{"formula": "intermediate (IM) on the aqueous-phase pathway for Mo–O bond breaking by HF in the MoO₂(OH)-OMoO₂OH cluster model of MoO₃", "case": "3 further explicit waters, etchant at 1 mol/L, a path on which the metal first binds the new group; at this point: with the bond whole and a new group other than water on the metal", "xc": "B3LYP-D4/C-PCM", "Mo-O distance (bond to the leaving group) [Å]": 1.945, "Mo-F distance (new bond) [Å]": 1.920, "angle between the new bond and the bond to the leaving group [degrees]": 152}
{"formula": "4H-SiC", "case": "Li substituting for Si, site 2a, first coordination shell 4 × C, average site–C distance 1.88 Å", "xc": "DFT-r2SCAN", "distance from the Li atom to its nearest neighbour, C (charge 0) [Å]": 2.07, "displacement of the Li atom from the lattice site (charge 0) [Å]": 0.05, "distance from the Li atom to its nearest neighbour, C (charge -1) [Å]": 1.95, "displacement of the Li atom from the lattice site (charge -1) [Å]": 0.10}
{"formula": "aqueous conversion of [Cu(C6H6O7)(H2O)3] (octahedral, doublet, ligand bound by 1 alcohol OH and 2 carboxyl O, protonated at carboxyl O and coordinated alcohol O) to [Cu(C6H6O7)(H2O)2] (square pyramidal, doublet, ligand bound by 1 alcohol O and 2 carboxyl O, protonated at carboxyl O ×2)", "case": "balanced by liquid water; ligand, in any protonation state: citrate", "xc": "r²SCAN-D4/SMD//B3LYP-D4 with no outer waters", "remark": "not checked against measurements", "standard Gibbs energy change at 25 °C [kJ/mol]": 0.3}
{"formula": "gas-phase dissociative ionization e⁻ + PhCHO → Ph + HCO⁺ + 2 e⁻", "case": "parent molecule: benzaldehyde", "xc": "ωB97M-V//ωB97X-D3(BJ)", "thermochemical threshold energy at 0 K [eV]": 12.42}
{"formula": "adsorbate-free CoSi₂(111) cut to expose an intact Si-Co-Si sandwich layer", "case": "C atom (bonded to F, and to 3 Si of the surface) of intact adsorbed CF, θ = 0.91 nm⁻²", "xc": "r²SCAN+rVV10", "remark": "at best metastable, as a reacted form is lower; a bond of the surface opens", "bond length C-F [Å]": 1.39, "shortest bond length C-Si (to the surface) [Å]": 1.99, "longest bond length C-Si (to the surface) [Å]": 2.01, "height above the adsorbate-free surface's top heavy atom [Å]": 0.8}
{"formula": "non-crystalline TiO₂ with 4.1 surface OH groups per square nanometer", "case": "reaction [C4H10O3P]H* + Hf(NMe2)4 → [C4H10O3P]Hf(NMe2)3* + HNMe2 (Hf(NMe2)4 = tetrakis(dimethylamido)hafnium) at a full inhibitor layer of butylphosphonic acid (bound by BuPO3H2 + OH* → PC4H10O3* + H2O; 3.4 per nm²), lateral cell area 1.46 nm², under 10 Pa of gas", "xc": "transition-state theory on optB88-vdW//r²SCAN+rVV10", "remark": "not checked against measurements; from a constrained structure, not a true saddle; one patch of a glass that a learned potential made; with estimated vibrations", "log10 of the rate constant of the reaction from the adsorbed state in s⁻¹ (250 °C)": 10.3, "log10 of the reverse rate constant in s⁻¹ (250 °C)": 5.1, "log10 of the reaction probability per collision (250 °C)": 0.0}
{"formula": "AlB₂", "sg": "P6/mmm", "xc": "TASK", "remark": "not checked against measurements", "product ρλ of resistivity and mean free path (constant mean free path, along a) [×10⁻¹⁶ Ω m²]": 12.1, "product ρλ of resistivity and mean free path (constant mean free path, along c) [×10⁻¹⁶ Ω m²]": 7.06, "product ρλ of resistivity and mean free path (constant mean free path, averaged over directions) [×10⁻¹⁶ Ω m²]": 9.78}
{"formula": "dissociative electron attachment to gas-phase TaCl₂Br₃ yielding Cl⁻ and TaClBr₃", "xc": "B2GP-PLYP-D3(BJ)//ωB97X-D3(BJ)", "remark": "not checked against measurements", "thermochemical threshold energy at 0 K [eV]": 0.16}
{"formula": "1T'-TaTe2", "sg": "C2/m", "case": "r2SCAN structure, axes b < c < a", "xc": "PBEsol + Boltzmann transport with a constant mean free path", "remark": "not checked against measurements; without dispersion, so weakly bound layers or chains may lie too far apart", "transverse orbital magnetoresistance Δρ/ρ (averaged over three axes, with field times mean free path at 100 T nm) [%]": 3.5, "transverse orbital magnetoresistance Δρ/ρ (averaged over three axes, with field times mean free path at 1000 T nm) [%]": 68, "longitudinal orbital magnetoresistance Δρ/ρ (averaged over three axes, with field times mean free path at 100 T nm) [%]": 2.4, "longitudinal orbital magnetoresistance Δρ/ρ (averaged over three axes, with field times mean free path at 1000 T nm) [%]": 35}
{"formula": "SiMeCl3 adsorbed on bare RuAl(110)", "case": "intact molecule, surface coverage 1.00 nm^-2", "xc": "r²SCAN+rVV10", "remark": "at best metastable, as a reacted form is lower in r2SCAN+rVV10", "shortest bond from adsorbate Cl to surface Ru [Å]": 2.61, "largest change in Si-Cl bond length on adsorption [Å]": 0.027, "largest change in Si-C bond length on adsorption [Å]": -0.006, "largest change in C-H bond length on adsorption [Å]": 0.004}
{"formula": "near-interface interstitial H atom in the Al₂O₃-on-Al₀.₂₅Ga₀.₇₅N(0001) stack", "case": "5.0 Å into the Al0.25Ga0.75N from interface 2, the N face, (000-1), of Al0.25Ga0.75N against Al2O3, bonded to 1 Ga + 1 N at charge +1, bonded to 1 Al + 2 Ga at charge -1", "xc": "TASK", "remark": "one site in one model; a metastable level in HSE06; the same calculation in HSE06 missed its lab check", "transition level above valence band of Al0.25Ga0.75N (+1/0) [eV]": 3.34, "transition level above valence band of Al0.25Ga0.75N (0/-1) [eV]": 1.52}
{"formula": "dissociative electron attachment to gas-phase WO(OH)₂ yielding O⁻ and W(OH)₂", "xc": "ωB97M-V//ωB97X-D3(BJ)", "remark": "not checked against measurements; a ground state's spin is unsure", "thermochemical threshold energy at 0 K [eV]": 5.89}
{"formula": "diffusion of the Ni self-interstitial along the coincidence interface of Si-terminated NiSi2(111) with Si-terminated 3C-SiC(111)", "case": "commensurate 9:13 interface supercell, rotated 13.9°, SiC strained 2.9%/2.9%", "xc": "DFT-PBEsol", "remark": "the same calculation in r2SCAN missed its lab check; an idealized interface; the defect's lowest form includes an antisite, and might come apart; a path might leave an antisite behind", "migration barrier in the easiest direction minus the bulk's [eV]": 0.54, "migration barrier in the easiest direction minus the bulk's, plus the segregation energy [eV]": -0.95}
{"formula": "Al₇InN₈", "sg": "Cm", "case": "Er substituting for In, ordered alloy, Er and In chemical potentials of 0 and 0 eV, respectively, referenced to the pure elements", "xc": "r²SCAN with HSE06 band edges + a polaron self-interaction correction", "remark": "the guest's 4f shell is frozen; not checked against measurements", "formation energy with Fermi level at valence band top (charge +1) [eV]": -2.77}
{"formula": "Mo(CO)₃* on Si-terminated t-MoSi₂(112)", "xc": "RPBE//rev-vdW-DF2", "remark": "the same calculation in rev-vdW-DF2 missed its lab check", "formation energy (against Mo(s), CH4(g), H2O(g) and H2(g)) [eV]": 4.59}
{"formula": "single gas-phase pair of neutral F and Nb atoms", "case": "lowest potential curve found, separated-atom asymptote set to zero", "xc": "scalar-relativistic r²SCAN", "remark": "not checked against measurements", "interaction energy (0.2 Å apart) [eV]": 7072.6, "interaction energy (0.25 Å apart) [eV]": 4433.8, "interaction energy (0.3 Å apart) [eV]": 2895.2, "interaction energy (0.35 Å apart) [eV]": 1967.0, "interaction energy (0.4 Å apart) [eV]": 1388.0, "interaction energy (0.45 Å apart) [eV]": 1012.0}
{"formula": "near-interfacial V_O in an amorphous HfO₂/Al₂O₃ bilayer, both layers amorphous", "case": "0.9 Å into the amorphous HfO2 from interface 1, total charge +2, reaction: H in the O vacancy + H on a nearby anion → the vacancy + H2", "xc": "HISS", "remark": "one path at one site in one model; may include a change elsewhere in the stack; not checked against measurements", "forward barrier [eV]": 1.39}
{"formula": "pristine (1̄11) facet of m-HfO₂", "case": "one impact of a neutral 25 eV He atom, incident along the normal, aimed at a point 0.1 Å from the highest Hf atom, on a line that passes 1.69 Å from O at the top and 0.10 Å from Hf 0.9 Å below the top, slab at 0 K", "xc": "r²SCAN molecular dynamics", "remark": "one trajectory, not a mean", "greatest depth of the He (below the host's highest atom, negative above it) [Å]": -0.10, "closest approach of the projectile to any Hf atom [Å]": 1.01, "closest approach of the projectile to any O atom [Å]": 1.73, "greatest recoil energy of any of the slab's O atoms [eV]": 0.19, "greatest recoil energy of any of the slab's Hf atoms [eV]": 2.01}
{"formula": "an adatom of Cl on free-standing monolayer SnS (puckered)", "xc": "DFT-HSE06", "remark": "not checked against measurements", "binding energy of the free neutral atom to the sheet (positive if bound) [eV]": 1.96}
{"formula": "five-coordinate site of GaF₃(011̄2)", "case": "ligand transfer F* + BCl3 → Cl* + BFCl2, which hands Cl to a top Ga atom (originally bonded to 5 F), surface area of 2.01 nm² per cell", "xc": "ωB97M-V//r²SCAN+rVV10", "remark": "r2SCAN+rVV10 missed its lab check on barriers; a lower path may exist; the ligand ends on another atom; the saddle may be that of another motion", "overall barrier (largest rise from any state to a later one, desorption included) [eV]": 0.26}
{"formula": "gas-phase dissociation Mo(NtBu)2Br → Mo(NtBu)Br + NtBu", "xc": "ωB97M-V//ωB97X-D3(BJ)", "remark": "not checked against measurements", "bond dissociation energy at 0 K [eV]": 4.31}
{"formula": "ZrO2", "sg": "Pca21", "case": "As on O's site, on the 4a site with 3 Zr + 1 O neighbours at a mean 2.23 Å", "xc": "DD-RSH-CAM", "distance from the As atom to its nearest neighbour, O (charge +5) [Å]": 1.77, "displacement of the As atom from the lattice site (charge +5) [Å]": 1.62, "distance from the As atom to its nearest neighbour, O (charge +3) [Å]": 1.82, "displacement of the As atom from the lattice site (charge +3) [Å]": 1.28, "distance from the As atom to its nearest neighbour, O (charge +1) [Å]": 1.87, "displacement of the As atom from the lattice site (charge +1) [Å]": 0.76}
{"formula": "(111)-oriented fcc Ir/fcc Al bimetallic interface", "case": "bottom-to-top order, ≤1.9% strain, close-packed directions aligned", "xc": "PBEsol + Landauer transport", "remark": "the same calculation in r2SCAN missed its lab check; an idealized interface", "specific resistance [fΩ m²]": 0.844, "mean electron reflection probability (incident from the lower Ir) [%]": 62.8, "mean electron reflection probability (incident from the upper Al) [%]": 54.3, "Landauer conductance per area [×10¹⁵ S/m²]": 0.6929}
{"formula": "a free-standing (101) film of 4 cation layers cut from polar orthorhombic (Pca21) Hf0.5Zr0.5O2", "case": "polar axis c, Hf and Zr in alternate planes, bare", "xc": "PBEsol on r²SCAN+rVV10 geometries", "remark": "not checked against measurements", "energy of the crystal that it was cut from relative to the bulk monoclinic (P21/c) phase [meV per cation]": 55.2, "vacuum level at the polarization's positive face minus that at its negative face [eV]": -0.87}
{"formula": "gas-phase cleavage of CH₂NH₂⁺ into NH₂ and CH₂ with charge retention on CH₂", "case": "parent molecule: aminomethyl radical", "xc": "ωB97M-V//ωB97X-D3(BJ)", "remark": "not checked against measurements", "dissociation energy at 0 K [eV]": 8.44}
{"formula": "amorphous Ga-Zn oxide (Ga:Zn = 1:5)", "case": "Zn atom (bonded to 3 O; to 4 O without the defect; 1.96 Å from the defect) at an O vacancy (charge 0; the missing O was bonded to 4 Zn; nearest metals Zn at 1.5 Å, Zn at 1.7 Å, Zn at 2.0 Å, Zn at 2.1 Å and Zn at 2.8 Å)", "xc": "DFT-r2SCAN", "remark": "such values missed their lab check; a learned potential made the glass", "quadrupole coupling C_Q of ⁶⁷Zn [MHz]": 24.0, "field-gradient asymmetry η": 0.84}
{"formula": "single I dopant replacing a host atom 3.1 Å under the W(100) surface", "xc": "BEEF-vdW on rescaled rev-vdW-DF2 geometries", "remark": "the same calculation in rev-vdW-DF2 missed its lab check on pure metals", "substitution energy (I taken from gaseous HI minus ½ H2, W returned to solid W) [eV]": 4.94, "segregation energy (from the like site 4.6 Å deep, negative if this site is favored) [eV]": -0.60}
{"formula": "fragmentation of the vapor-phase tetrahydrofuran complex HfCl₄(C4H8O) on electron capture into Cl⁻ and HfCl₃(C4H8O)", "case": "thf: tetrahydrofuran", "xc": "B2GP-PLYP-D3(BJ)//ωB97X-D3(BJ)", "remark": "not checked against measurements", "thermochemical threshold energy at 0 K [eV]": 1.73}
{"formula": "CH₃-terminated α-cristobalite SiO₂(101) (4.9 Si-CH₃/nm²)", "case": "F atom (bonded to Si of the surface) of reacted WF6 (split into CH3F5W (with CH3 from the slab, with no bond to the surface) and F (on Si)), θ = 0.61 nm⁻²", "xc": "r²SCAN ΔSCF on r²SCAN+rVV10 geometries", "remark": "not checked against measurements; other products may be lower", "core-level F 1s binding-energy shift (relative to F bonded to W in gaseous WF6) [eV]": -1.65, "initial-state part of the F 1s shift (relative to F bonded to W in gaseous WF6) [eV]": -1.57, "final-state (screening) part of the F 1s shift (relative to F bonded to W in gaseous WF6) [eV]": -0.08}
{"formula": "the (110) twin boundary in β-Ga2O3", "xc": "DFT-PBEsol", "remark": "not checked against measurements; a lower structure may exist", "grain boundary energy [J/m²]": 1.090}
{"formula": "cleavage of fluorine from surface-bound SiF₃CH₃, with SiF₂CH₃ and F both staying adsorbed, on NiSi₂(111) terminated by silicon", "xc": "harmonic transition-state theory on rev-vdW-DF2", "remark": "this method missed its lab check on barriers", "log10 of the forward rate constant in s⁻¹ (200 °C)": -0.3, "log10 of the forward rate constant in s⁻¹ (300 °C)": 1.9, "log10 of the forward rate constant in s⁻¹ (400 °C)": 3.4, "log10 of the backward rate constant in s⁻¹ (300 °C, per site at unit coverages)": -1.3, "log10 of the reaction probability per collision from the gas (300 °C)": -11.5}
{"formula": "amorphous Ga-Zn oxide (Ga:Zn = 5:1)", "case": "O atom (bonded to 3 Ga; 3.23 Å from the defect) at interstitial H (charge +1; as a hydroxyl; nearest metals Ga at 2.5 Å, Ga at 2.5 Å, Zn at 2.6 Å, Zn at 2.9 Å and Ga at 3.1 Å)", "xc": "DFT-r2SCAN", "remark": "such values missed their lab check; a learned potential made the glass", "quadrupole coupling C_Q of ¹⁷O [MHz]": 4.75, "field-gradient asymmetry η": 0.68}